Simulation summary

Na3BaBiO5 (sodium barium bismuth oxide) in C2/m; r2SCAN+rVV10; formation energy per atom: -1.81 eV per atom
KNaThF6 (potassium sodium thorium fluoride) in P-3; PBE; formation energy per atom: -3.58 eV per atom
MgFeO3 (magnesium iron oxide) in R3; r2SCAN+U; formation energy per atom: -1.99 eV per atom
Ce3V2N6 in I4/mmm; r2SCAN; formation energy per atom: -1.58 eV per atom
intermetallic YNi5 in F-43m, nonmagnetic calculation; PBE; formation energy per atom: -0.20 eV per atom [expt.: YNi5 (P6/mmm): formation enthalpy = -204 kJ/mol (298 K, aluminium solution calorimetry)]
Ba2TeF2 in I4/mmm; r2SCAN+rVV10; formation energy per atom: -3.40 eV per atom
Tl2PtSe2 in Pbam; r2SCAN; formation energy per atom: -0.46 eV per atom
TiNbB4 (titanium niobium boride) in P6/mmm; r2SCAN; formation energy per atom: -0.95 eV per atom